Calculated properties

Ba-Pt-In-Sn compound Ba2Pt4InSn [P-3m1], (10-10) facet, 4.0 Å film by GGA-PBEsol → work function φ 2.58 eV
HfRuPtSi2 [I-4m2], (100) surface, 3.9 Å film by HISS+SOC → work function φ 4.60 eV
calcium zinc antimonide CaZn2Sb2 [Amm2], (010) facet, 12.9 Å film by GGA-PBEsol → work function φ 4.20 eV
lead ruthenium bismuth oxide Pb2RuBiO6 [P2_1/c], (001) facet, 8.3 Å film by GGA-PBEsol (remark: not the ground state) → work function φ 4.17 eV
Ba-Mg compound BaMg3 [Fm-3m], (110) facet, 22.0 Å film by TM → work function φ 2.60 eV
BaGa5, (10-10) film, about 8 Å thick by rMS-RPBEl → work function φ 3.83 eV
Mg-Sc-Ga compound MgScGa [P-62m], (10-10) facet, 6.0 Å film by HSE06 hybrid DFT → work function φ 3.00 eV
niobium titanium selenide Nb2TiSe6 [C2/m], nanosheet, 2 layers by r2SCAN+rVV10 → work function φ 5.21 eV
La-Cu-Ga compound La2Cu2Ga [P4/mbm], (101) facet, 7.0 Å film by r2SCAN meta-GGA → work function φ 2.83 eV
Al3CuGe2Sc2Y(010) surface [Amm2], 17.7 Å film by vdW-DF → work function φ 3.11 eV
Mg-Sc-Ni compound MgScNi, (001)-cut slab, about 8 Å thick (on the ordered crystal's own axes) by DFT-LDA → work function φ 3.81 eV
Pt-Cu compound Pt2Cu, (0001)-cut slab, about 13 Å thick by HSE06 hybrid DFT → work function φ 5.72 eV
HfTiPt2Se8, Nb substituting for Pt (site 1 of 2) in a sheet, 1 in 4 by DFT-LDA → work function φ 5.19 eV
Ni-In-Sn compound Ni2InSn2 [Pmmn], (100) facet, 4.4 Å film by GGA-PBEsol → work function φ 4.45 eV
barium gold silicide BaAu2Si [I4_1/amd], (110) facet, 9.4 Å film by MS-B86bl → work function φ 2.94 eV
Ti3Mo2 [R-3m], (0001) surface, 18.3 Å film by N12 → work function φ 3.36 eV
Sc-Ga compound Sc3Ga, (10-10)-cut slab, about 11 Å thick, with Mg for the outermost Sc by HSE12s → work function φ 3.42 eV
Au2Bi2InSb, (11-20)-cut slab, about 9 Å thick (on the ordered crystal's own axes), with Sn for the outermost In by SG4 → work function φ 4.10 eV
tin telluride Sn2Te3 [R-3m], nanosheet, 2 layers by MS1 → work function φ 4.79 eV
potassium copper niobium sulfide K2CuNbS4 [Fddd], (100) facet, 4.1 Å film by r2SCAN meta-GGA → work function φ 3.60 eV
Ag-In compound AgIn, (100)-cut slab, about 13 Å thick (on the ordered crystal's own axes) by HSE06 hybrid DFT → work function φ 3.96 eV
Hg-Tl compound HgTl [Pm-3m], (110) facet, 5.3 Å film by GGA-PBEsol → work function φ 3.94 eV
Mg-Ni-Al compound MgNi2Al [P4/mmm], (110) facet, 4.1 Å film by HSE06 hybrid DFT → work function φ 4.13 eV
Au-Ag-Sn compound Au4AgSn, (010)-cut slab, about 13 Å thick (on the ordered crystal's own axes), with Pd for the outermost Au by r2SCAN meta-GGA → work function φ 4.54 eV
Pt2NiAg [P4/mmm], (110) surface, 7.7 Å film by r2SCAN meta-GGA → work function φ 5.00 eV
CrRh5 [Cmmm], (010) surface, 11.2 Å film by GGA-PBEsol → work function φ 4.96 eV
Mg-Y compound Mg5Y [P4/mmm], (101) facet, 6.7 Å film by HSE06 hybrid DFT → work function φ 3.48 eV
Co2PtNi [I4/mmm], (100) surface, 3.6 Å film by r2SCAN meta-GGA → work function φ 4.86 eV
Au-Sn compound AuSn2 [C2/c], (001) facet, 6.4 Å film by vdW-DF2 → work function φ 4.59 eV
MgNb2S4 [Pnnm], (100) surface, 11.5 Å film by GGA-PBEsol → work function φ 4.60 eV
MoRuGe4 [P21/m], (100) surface, 6.3 Å film by r2SCAN meta-GGA → work function φ 4.65 eV
ZrIrSi, (100) film, about 13 Å thick, with Pb for the outermost Si by MS-B86bl → work function φ 4.07 eV